DFT results

Q: What does r²SCAN give for YNiCu2Ga4 (space group R-3m)?
A: The wavelength of the dip in R(λ) is 710 nm and the reflectivity at the dip is 46 %.

Q: What does r²SCAN give for Ca4Ag3Au (space group Pmm2)?
A: The mean Bader atomic volume of calcium is 15.8 Å^3, the mean Bader atomic volume of silver is 36.4 Å^3 and the mean Bader atomic volume of gold is 38.2 Å^3.